Calculated properties

At the r2SCAN meta-GGA level, Si(P) in As2 Ga2 In1 P1 (Cm, No. 8) (1 out of 5) (remark: doubtful) shows an energy of substitution of 1.82 eV.
According to rev-vdW-DF2, As(S) (site 4 of 4) in Mo3 S8 W1 (Pmm2, No. 25) (1 out of 16) has an energy of substitution of 2.02 eV.
According to PET-OMat-S (machine-learned potential), Se(S) (site 5 of 6) in Hf1 Nb1 S6 Sn1 (P3m1, No. 156) (1 out of 24) (remark: doubtful: it includes the strain energy of another functional's geometry) has an energy of substitution of 0.18 eV.
At the revPBE+D3(BJ) level, Ge substituting for In in InSn (Pm-3m) (1 in 16) (remark: doubtful: it includes the strain energy of another functional's geometry) shows an energy of substitution of 0.24 eV.
According to SCAN, O(C) in C1 Hf2 Si1 (Imm2, No. 44) (1 out of 8) (remark: doubtful: it includes the strain energy of another functional's geometry) has an energy of substitution of -3.35 eV.
At the r2SCAN meta-GGA level, Hg(Na) (site 3 of 3) in Bi1 Na3 O4 (P2/c, No. 13) (1 out of 12) shows an energy of substitution of 3.14 eV.
According to PET-MAD-S 1.6 (machine-learned potential), B(C) in C1 Hf3 N2 (P-3m1, No. 164) (1 out of 4) has an energy of substitution of 0.99 eV.
According to r2SCAN meta-GGA, W(Ta) in C3 Nb3 Ta1 (R3m, No. 160) (1 out of 4) has an energy of substitution of 1.15 eV.
At the PET-MAD-S 1.6+D3(BJ) (machine-learned potential) level, Si substituting for N in InN (F-43m) (1 in 16) shows an energy of substitution of 3.46 eV.
According to SevenNet-l3i5 (machine-learned potential), Sn substituting for In in ScInSi2O7 (C2) (1 in 4) has an energy of substitution of 1.09 eV.
At the DFT (PBE) level, Ti(Mn) (site 1 of 2) in low-temperature Mn4Al11 (1 out of 8) shows an energy of substitution of 0.38 eV.
According to rev-vdW-DF2, Mo(Re) in Re1 Ru3 (P6_3/mmc, No. 194) (1 out of 6) (remark: doubtful: it includes the strain energy of another functional's geometry) has an energy of substitution of 0.04 eV.
At the DFT-LDA level, Au(Pd) in As2 Pd1 (C2/c, No. 15) (1 out of 18) (remark: doubtful) shows an energy of substitution of 0.72 eV.
According to r2SCAN meta-GGA, Ga(Ge) (site 3 of 3) in Ge1 Pd4 Si1 (P-6, No. 174) (1 out of 6) (remark: doubtful: it includes the strain energy of another functional's geometry) has an energy of substitution of -0.37 eV.
At the SevenNet-l3i5 (machine-learned potential) level, Sn(Ga) (next to 4 Sb) in As1 Ga3 Sb2 (P3m1, No. 156) (1 out of 12) shows an energy of substitution of 0.60 eV.
At the PBE+D3 level, C substituting for N in Al2NP (R-3m) (1 in 7) shows an energy of substitution of 0.88 eV.